BaMnAlIn<sub>2</sub> (space group P4/mmm) was studied in PBEsol+DMFT, where its largest paramagnetic-state d-shell local moment at long times equals 0.999 Bohr magnetons, its largest instantaneous d-electron local moment equals 2.234 Bohr magnetons and its quasiparticle mass renormalization equals 1.741. VPt2Te6 (space group P-3m1) was studied in PBEsol+DMFT, where its largest paramagnetic-state d-shell local moment at long times equals 2.327 Bohr magnetons and its largest instantaneous d-electron local moment equals 2.729 Bohr magnetons. Within PBEsol+DMFT, VMoPt14 (space group Imm2) is found to have a largest paramagnetic-state d-shell local moment at long times of 0.700 Bohr magnetons, a largest instantaneous d-electron local moment of 2.006 Bohr magnetons and a quasiparticle mass renormalization of 1.094. Ta<sub>2</sub>WVTe<sub>8</sub> (space group P3m1) (biaxial ε<sub>∥</sub> = +1.6%, (0001) plane) was studied in PBEsol+DMFT, where its largest paramagnetic-state d-shell local moment at long times equals 0.898 Bohr magnetons, its largest instantaneous d-electron local moment equals 2.061 Bohr magnetons and its quasiparticle mass renormalization equals 1.340. Within PBEsol+DMFT, Ca<sub>2</sub>Rh<sub>3</sub>Pt (space group R-3m) is found to have a largest paramagnetic-state d-shell local moment at long times of 0.125 Bohr magnetons, a largest instantaneous d-electron local moment of 1.167 Bohr magnetons and a quasiparticle mass renormalization of 1.219. Within PBEsol+DMFT, Y<sub>3</sub>CoZn<sub>2</sub> (space group P4/mmm) (at 2 gigapascals) is found to have a largest paramagnetic-state d-shell local moment at long times of 0.472 Bohr magnetons, a largest instantaneous d-electron local moment of 1.497 Bohr magnetons and a quasiparticle mass renormalization of 1.421. Within PBEsol+DMFT, LaPdPtGe2 (space group F222) (I-4m2 order) is found to have a largest paramagnetic-state d-shell local moment at long times of 0.007 Bohr magnetons, a largest instantaneous d-electron local moment of 0.740 Bohr magnetons and a quasiparticle mass renormalization of 1.007. Within PBEsol+DMFT, Pd<sub>3</sub>GeSe<sub>5</sub> (space group R3) is found to have a largest paramagnetic-state d-shell local moment at long times of 0.023 Bohr magnetons, a largest instantaneous d-electron local moment of 0.903 Bohr magnetons and a quasiparticle mass renormalization of 1.018. Within PBEsol+DMFT, MnAl3 (space group P42/mnm) (+1.6% biaxial strain in the (001) plane) is found to have a largest paramagnetic-state d-shell local moment at long times of 0.824 Bohr magnetons, a largest instantaneous d-electron local moment of 2.017 Bohr magnetons and a quasiparticle mass renormalization of 1.909. Within PBEsol+DMFT, Y<sub>2</sub>Co<sub>6</sub>Al<sub>3</sub>B (space group P-6m2) (in the Y<sub>2</sub>Ir<sub>6</sub>Al<sub>3</sub>B lattice) is found to have a largest paramagnetic-state d-shell local moment at long times of 0.383 Bohr magnetons, a largest instantaneous d-electron local moment of 1.477 Bohr magnetons and a quasiparticle mass renormalization of 1.689. Within PBEsol+DMFT, PdNi<sub>6</sub>Au<sub>3</sub>Sn<sub>2</sub> (space group P-3m1) is found to have a largest paramagnetic-state d-shell local moment at long times of 0.262 Bohr magnetons, a largest instantaneous d-electron local moment of 1.014 Bohr magnetons and a quasiparticle mass renormalization of 1.637. Within PBEsol+DMFT, Nb<sub>2</sub>TaSiGe<sub>5</sub> (space group C2) (biaxial ε<sub>∥</sub> = +1.2%, (001) plane) is found to have a largest paramagnetic-state d-shell local moment at long times of 0.056 Bohr magnetons, a largest instantaneous d-electron local moment of 1.726 Bohr magnetons and a quasiparticle mass renormalization of 1.050.